{"formula": "(110)-oriented scheelite-type WBaO4 surface", "sg": "I41/a, no. 88", "case": "O termination above O, from the bulk band edges", "xc": "r²SCAN", "electron affinity [eV]": 2.3}
{"formula": "rhombohedral Ba6SrZrB6O18", "sg": "R-3, no. 148", "case": "point defect Ni_Zr", "xc": "r2SCAN with HSE06 band edges", "remark": "further charges may be stable", "transition level above valence band (-3/-4) [eV]": 5.49, "transition level below conduction band (-3/-4) [eV]": 0.39}